Calculated properties

bilayer of α-In2Se3 (fourfold side down) in AbBcA CbBaC stacking, stacking written from the bottom layer up, anion sites capitalized / LDA (remark: not checked against measurements; rough, as the gap is nearly or fully closed; a layer's own planes slip at some shifts, so it may keep its form only by symmetry) / energy relative to AbBcA BaAcB stacking: -1.40 meV per unit cell / d_int (distance between the layers' facing atomic planes): 2.832 Å / potential step (top vacuum minus bottom vacuum): -2111.1 mV / interlayer shear phonon frequency with the layers treated as rigid: 13.7 1/cm / wavenumber of the rigid-layer breathing mode: 23.2 1/cm
bilayer of α-In2Se3-type Ga2S3 (fourfold side down) with its upper layer shifted 5/6 of the cell's long diagonal from AbBcA AcCbA stacking, sites lettered from the bottom, anions in capitals, AbBcA BaAcB is at 1/3 / r2SCAN+rVV10 (remark: not checked against measurements) / energy relative to AbBcA BaAcB stacking: 41.62 meV per unit cell / d_int (distance between the layers' facing atomic planes): 3.458 Å / potential step (top vacuum minus bottom vacuum): -3129.1 mV
bilayer of α-In2Se3-type In2S3 (fourfold side down) in AbBcA CbBaC stacking, stacking written from the bottom layer up, anion sites capitalized / LDA (remark: not checked against measurements; rough, as the gap is nearly or fully closed; a layer's own planes slip at some shifts, so it may keep its form only by symmetry) / energy relative to AbBcA BaAcB stacking: 0.65 meV per unit cell / d_int (distance between the layers' facing atomic planes): 2.794 Å / potential step (top vacuum minus bottom vacuum): -2728.4 mV / interlayer shear phonon frequency with the layers treated as rigid: 16.1 1/cm / wavenumber of the rigid-layer breathing mode: 26.4 1/cm